{"formula": "ordered Ba1.5Sr0.5C3", "sg": "P-1, No. 2", "case": "(100) surface", "xc": "r2SCAN+rVV10", "surface energy [J/m2]": 0.8}
{"formula": "Ta5S", "sg": "P4/nmm, No. 129", "xc": "r2SCAN+rVV10", "density [g/cm³]": 14.87, "energy above competing phases [meV/atom]": 28, "cohesive energy [eV/atom]": 7.82, "states at Fermi level [per eV per atom]": 0.69}
{"formula": "CaIrO3", "sg": "P21/c, No. 14", "xc": "DFT-r2SCAN", "density [g/cm³]": 7.80, "energy above competing phases [meV/atom]": 135, "cohesive energy [eV/atom]": 5.31, "states at Fermi level [per eV per atom]": 0.26}
{"formula": "Sc2ZrN2", "sg": "R-3m, No. 166", "case": "(0001) surface", "xc": "r2SCAN+rVV10", "surface energy [J/m2]": 1.5}